Formula  System  Theory  Remark  Zero-point correction to the co-adsorption energy of both molecules before reaction [eV]
β-Si3N4(0001) with 6.0 NH2 and 6.0 NH per nm²  reaction N-Zr(NEtMe)3* + NH3 + NH3 → N-Zr(NH2)(NEtMe)2* + HNEtMe + NH3 (co-reactant's ligand exchange; following N-H* + Zr(NEtMe)4 → N-Zr(NEtMe)3* + HNEtMe; the grafted Zr is bonded to one NH and one NH2 of the surface), 1.50 nm² cell  r2SCAN+rVV10  includes a rearrangement of the surface  0.18